VPt6Zn (space group P4/mmm) by r2SCAN → relative change in magnetic moment per unit volumetric strain, (dM/M)/(dV/V) 2.17, bulk modulus 246 GPa
FeOF (space group Pnma) by r²SCAN+U → density of states effective mass for electrons 13 mₑ, N_c at 300 K 1.2e+21 per cm³, energy offset of the next same-spin conduction band 0.00 eV, m_h* 3.7 mₑ, density-of-states mass m_d* for holes 8.8 mₑ, N_v at 300 K 6.5e+20 per cm³
Ca-Pt-Au compound Ca8Pt2Au3 (space group No. 65) by r2SCAN → elastic constant C11 65.4 GPa, elastic constant C12 24.0 GPa, elastic constant C13 45.9 GPa, elastic constant C22 82.2 GPa, elastic constant C23 25.3 GPa, elastic constant C33 65.7 GPa
Hf2TiAs3 (hafnium titanium arsenide) (space group No. 164) by r2SCAN → mean Bader atomic volume of hafnium 14.0 Å^3, mean Bader atomic volume of titanium 10.9 Å^3, mean Bader atomic volume of arsenic 25.1 Å^3
BaScO3 (barium scandium oxide) (space group No. 221) by r2SCAN → shortest Sc–O bond length 2.09 Å, shortest Ba–O bond length 2.95 Å
KPO2F2 (potassium difluorophosphate) (space group No. 62) by r²SCAN with spin–orbit coupling → hole-band spin splitting 0.00 meV, valence-band spin-splitting coefficient α 0.00 eV Å, spin splitting Δ_CB 0.00 meV, k-linear conduction-band spin-splitting coefficient 0.00 eV Å
Mn-Pd-Cu compound MnPd4Cu3 (space group No. 123) by r2SCAN → elastic constant C11 269 GPa, elastic constant C12 67.7 GPa, elastic constant C13 152 GPa, elastic constant C33 187 GPa, elastic constant C44 99.1 GPa, elastic constant C66 17.7 GPa
Sc3OsC4 (space group C2/m) by r2SCAN → elastic constant C44 138 GPa, elastic constant C55 126 GPa, elastic constant C66 145 GPa, elastic constant C15 17.9 GPa, elastic constant C25 4.0 GPa, elastic constant C35 15.6 GPa
CdIn2Se4 (cadmium indium selenide) (space group No. 121) by r²SCAN+rVV10 → density of states effective mass for electrons 0.14 mₑ, N_c at 300 K 1.4e+18 per cm³, splitting between the lowest and second-lowest conduction bands 1.65 eV, m_h* 0.76 mₑ, density-of-states mass m_d* for holes 2.0 mₑ, N_v at 300 K 6.9e+19 per cm³
Y-Co-Ag compound Y2Co2Ag (space group No. 127) by r2SCAN → maximum ρλ over the transport axes 21.0 ×10⁻¹⁶ Ω m², degree of spin polarization of the current 46 %
La-Y-Rh compound LaYRh (space group No. 14) by r2SCAN → occupation n_5d per La atom 2.1, occupied La 5d band center relative to the Fermi level -2.02 eV, occupation n_4f per La atom 0.2, occupied La 4f band center relative to the Fermi level -2.19 eV, occupation n_4d per Y atom 1.7, occupied Y 4d band center relative to the Fermi level -1.89 eV
RhSbSe3 (space group No. 62) by r2SCAN → elastic constant C11 55.5 GPa, elastic constant C12 34.2 GPa, elastic constant C13 27.9 GPa, elastic constant C22 126 GPa, elastic constant C23 29.1 GPa, elastic constant C33 65.8 GPa